First-principles data

crystal, space group, system, theory, remark, result
Sn5Si3, P-43m, -, PET-OMAD-S (machine-learned potential), -, empirically estimated Vickers hardness 3.608 GPa; polycrystalline longitudinal sound velocity 4.124 km s⁻¹; S-wave velocity of the polycrystalline material 2.210 km s⁻¹; Debye temperature from elastic constants 239.8 K
AgNi3Li3O8, "R-3m, #166", (0001)-plane biaxial strain: +1%, SevenNet-l3i5 (machine-learned potential), -, average volume per atom 10 Å³ per atom
ordered Zr0.25Ti0.75O2, "Cmmm, #65", (010)-plane biaxial strain: -2.4%, PET-OMat-S (machine-learned potential), -, E_strained − E_unstrained 24.68 meV per atom; mean in-plane normal stress in the tension-positive convention -15.42 GPa
BaSrIrO4, I4mm, +4.5% shear strain between [100] and [001], PBEsol, -, average DOS within approximately ±0.2 eV of the Fermi level 0.531 states/eV per atom; E_strained − E_unstrained 4.705 meV per atom; shear stress 2.327 GPa
ordered TiSi0.5Ge0.5, "C2/m, #12", (001)-plane biaxial strain: +2.4%, RPBE, -, average volume per atom 16 Å³ per atom
ScSbSe2Te, "R3m, #160", -, LDA, -, average electron effective mass 1.06 m_0
PtMg2, "P6_222, #180", (10-10)-plane biaxial strain: +1%, r2SCAN, -, average DOS within approximately ±0.4 eV of the Fermi level 0.336 states/eV per atom; E_strained − E_unstrained 1.836 meV per atom; mean in-plane normal stress in the tension-positive convention 1.570 GPa
Al2CuAg, "P2/m, #10", +2.4% biaxial (001) strain at constant perpendicular cell length, PBE, -, average nearest-neighbour interatomic distance 2.716 angstrom; smallest first-neighbour distance of copper 2.716 angstrom; d_max from Cu to its first coordination shell 2.969 angstrom
Hg2ScSbO6, "Fm-3m, #225", -, r2SCAN, doubtful: it includes the strain energy of another functional's geometry, E_form -1.4 eV per atom
TaLuO4, "P-4m2, #115", -, PBE, -, calculated E_gap 2.2 eV
Ga2Ni9Nb, "P4/mmm, #123", (001)-plane biaxial strain: -1%, PBE, "doubtful: the average over energy may be far from the value at the Fermi level itself, and can even change the other way", average DOS within approximately ±0.4 eV of the Fermi level 0.530 states/eV per atom
ordered Sn0.5Ge0.5Se0.25Te0.75, "Cm, #8", -, AM05, doubtful, directional harmonic mean hole mass ⟨1/m_h*⟩⁻¹ 0.193 m_0